Simulation summary

At the r2SCAN+U level, NaPb2Zn2V3O12 [I41/acd] shows a shear modulus of 43 GPa and a Young's modulus of 113 GPa.
According to HSE06, orthorhombic cadmium metatantalate [Pnma] has a calculated least direct gap of 5.11 eV.
At the strained cells' stresses (r2SCAN+rVV10) level, monoclinic KNaAl2Sb8 (potassium sodium aluminum antimonide) [P21/m] shows a longitudinal modulus, as AMSET was given it of 49 GPa.
According to Boltzmann equation in r2SCAN+rVV10, with Ag's mass set to 53, tetragonal Ag2ZnSiTe4 [I-4] (temperature: 300, mass of: Ag, mass: 53.0) has a mean lattice thermal conductivity at 300 K by the Boltzmann equation in r2SCAN, with one element's mass changed of 1.53 W/(m K), a lattice thermal conductivity in its best direction at 300 K by the Boltzmann equation in r2SCAN, with one element's mass changed of 1.55 W/(m K), a lattice thermal conductivity in its worst direction at 300 K by the Boltzmann equation in r2SCAN, with one element's mass changed of 1.47 W/(m K), a ratio of the best direction's lattice thermal conductivity to the worst's at 300 K by the Boltzmann equation in r2SCAN, with one element's mass changed of 1.06, a mean lattice thermal conductivity with one isotope of each element at 300 K by the Boltzmann equation in r2SCAN, with one element's mass changed of 1.54 W/(m K) and a mean width of the phonons, as a share of their frequency, at 300 K by the Boltzmann equation in r2SCAN, with one element's mass changed of 3.29 %.